1. delafossite silver aluminum oxide (R-3m), +2.4% biaxial strain in the (10-10) plane, other dimensions held: PBEsol lowest zone-center optical phonon frequency (negative if imaginary) 103.1 1/cm, mean high-frequency relative permittivity 6.073, long-wavelength refractive index n_∞ averaged over polarisation directions 2.464
2. hexagonal PdNiBi (P-62m): HSE06 mean atomic volume 17.2 Å^3/atom
3. rhombohedral Pb2CdSnTe4 (R3m): optB88-vdW mean atomic volume 34.1 Å^3/atom
4. trigonal MgTlO6I (P312), at 8 GPa: PBEsol (remark: without LO-TO splitting) highest optical phonon frequency at Γ 722 1/cm
5. tetragonal MnZn2CoSe4 (P-42m), -0.75% uniaxial strain along [001]: r2SCAN lowest zone-center optical phonon frequency (negative if imaginary) 64.91 1/cm
6. rhombohedral SrAg2Cu (R3m): r2SCAN basal-plane ρ_e-ph at 300 K 9.535 μΩ-cm, e-ph resistivity at 300 K (I ∥ c) 28.34 μΩ-cm, e-ph coupling constant 0.322, electron MFP at 300 K 12.73 nm
7. tetragonal CaMgAu2Si (I-4m2), on the lattice of CaMgAu2Al: PBEsol (ρλ)_c 12.56 10⁻¹⁶ Ω m²
8. rhombohedral Ta2IrCo3 (R-3m): PBEsol+SOC net magnetization 0.33 μB/atom
9. BeS (P-3m1), -3% biaxial strain in the (0001) plane, other dimensions held: SevenNet-0+D3(BJ) (machine-learned potential) (remark: without LO-TO splitting) highest optical phonon frequency at Γ 598 1/cm
10. trigonal GaAl2PAs2 (P3m1): PBEsol (remark: without LO-TO splitting) highest optical phonon frequency at Γ 421 1/cm
11. trigonal Ru3As2 (P-3m1): PBEsol mean atomic volume 15.0 Å^3/atom
12. Mg4CdO5 (C2/m): PBEsol (remark: doubtful) harmonic average of the effective mass of holes over crystal directions 1.954 mₑ
13. tetragonal K2Cs2SSe (P4mm): r2SCAN onset of the high-absorption region (α ≥ 10/μm) 3.275 eV, reflectance (589 nm) 13.07 %, RI at 589 nm 2.133, k at 589 nm 0.000, RI at 193 nm 1.238, k at 193 nm 1.137
14. chalcopyrite magnesium silicon phosphide (I-42d), +1.5% shear strain between [100] and [001]: r2SCAN (remark: without LO-TO splitting) highest optical phonon frequency at Γ 482 1/cm
15. AlBiO2 (C2/m): HSE06 mean atomic volume 13.6 Å^3/atom
16. tetragonal Fe3SnAl2 (P4/mmm), on the lattice of Fe3GaAl2: PBEsol+SOC DOS within ~0.2 eV of E_F 0.857 states/eV per atom, largest local magnetic moment (spin contribution) 0.640 μB, largest single-atom μ_orb (magnitude) 0.042 μB
17. orthorhombic SnPb3C2Ge2 (Pmm2), -0.8% biaxial strain in the (001) plane: r2SCAN lowest zone-center optical phonon frequency (negative if imaginary) 30.12 1/cm
18. cubic LiZrPdGa (F-43m): HSE06 calculated band-gap energy 1.12 eV
19. Ag3TaS3Te (R3m): PET-MAD-S 1.6 (machine-learned potential) mean atomic volume 29.3 Å^3/atom
20. orthorhombic cesium lead tribromide, -0.8% uniaxial strain along [010]: r2SCAN (remark: without LO-TO splitting) highest optical phonon frequency at Γ 148 1/cm
21. cubic beryllium telluride (BeTe) (F-43m), -1.2% biaxial strain in the (110) plane: r2SCAN+D3(BJ) calculated smallest valence-to-conduction band gap at the same k-point 3.854 eV; vs experiment: unstrained BeTe (F-43m): smallest direct gap 4.2 eV
22. V2TiMoS8 (Pmm2): r2SCAN+D3(BJ) mean atomic volume 17.8 Å^3/atom
23. tetragonal PtCo2Si2 (P4/mbm): LDA (VWN) calculated band-gap energy 0.00 eV
24. orthorhombic Cs2Li4BiSb (Pmm2): r2SCAN+D3(BJ) ΔE_f -0.67 eV atom⁻¹